Simulation summary

In2Cu2Co2TiZr [P-4m2, tetragonal], biaxially strained by +1.6% in the (110) plane
functional: HSE06
calculated bandgap energy: 0.00 eV

In5P4Sb [Imm2, orthorhombic]
functional: r²SCAN
atomic volume: 27.4 Å3/atom

Cu2HgSnSe2Te2 [C2]
functional: PBEsol
formation enthalpy: -0.18 eV atom⁻¹

Al4AsSb3 [P-4m2, tetragonal], +1% uniaxial deformation along [100]
functional: HSE06
calculated min. direct gap: 1.515 eV

Ga3BP4 [R3m, rhombohedral]
functional: MACE-MPA-0 (machine-learned potential)
formation enthalpy: -0.22 eV atom⁻¹

Pd3Ga3Nb2 [C222, orthorhombic]
functional: MACE-MPA-0 (machine-learned potential)
remark: doubtful: it relaxed to a cell whose proportions differ from the given one's by over 8%
atomic volume: 16.1 Å3/atom

Hg7Se6Te [R3m, rhombohedral]
functional: PBEsol
atomic volume: 29.6 Å3/atom

Ga4TeSe2S [Pm, monoclinic]
functional: MACE-MPA-0+D3(BJ) (machine-learned potential)
atomic volume: 25.3 Å3/atom

RuAsTe [P2_1/c, monoclinic], +1.8% shear deformation between [100] and [010]
functional: MACE-MPA-0 (machine-learned potential)
min. optical phonon freq. at Γ (imag. as negative): 88.37 cm⁻¹

CoCu2In2 [P3m1], at 8 GPa
functional: MVS
remark: doubtful
total magnetic moment per atom: 0.25 Bohr magnetons per atom

K2MoOF5 [I4mm]
functional: r²SCAN
total magnetic moment per atom: 0.11 Bohr magnetons per atom

TiZrBe4 [Immm, orthorhombic], (001) biaxial strain, ε∥ = +1%, ε⊥ = 0
functional: PBEsol
electronic DOS in a window of about ±0.2 eV centered on the Fermi energy: 0.562 states/eV per atom
energy relative to the unstrained structure: 2.368 meV atom⁻¹
average in-plane stress (σxx + σyy)/2 (tensile > 0): 2.950 GPa

PtYP [P-6m2, hexagonal]
functional: r²SCAN
electronic DOS in a window of about ±0.2 eV centered on the Fermi energy: 0.361 states/eV per atom
mean carrier speed at the Fermi energy: 5.563 10⁵ m/s
polarization-averaged intraband plasma energy: 4.208 eV
Drude plasma frequency for light polarized in the basal plane: 4.240 eV
intraband plasma frequency ωp (E ∥ c): 4.144 eV
ρ0λ averaged over transport directions: 17.94 10⁻¹⁶ Ω m²

Cd2Mg2SSe2Te [Amm2, orthorhombic]
functional: WC
calculated bandgap energy: 0.96 eV

ZrAuCuAl [F-43m]
functional: HSE06
elastic stiffness coefficient c44: 49.95 GPa
Hill-averaged Poisson ratio: 0.388
speed of sound (longitudinal, polycrystalline): 4.447 km s⁻¹
polycrystalline transverse sound velocity: 1.901 km s⁻¹
Debye temperature derived from elastic moduli: 250.3 K

WNb [Cmmm, orthorhombic]
functional: PBEsol
electronic DOS in a window of about ±0.2 eV centered on the Fermi energy: 0.612 states/eV per atom
mean carrier speed at the Fermi energy: 7.636 10⁵ m/s
polarization-averaged intraband plasma energy: 8.176 eV
ρ0λ averaged over transport directions: 6.714 10⁻¹⁶ Ω m²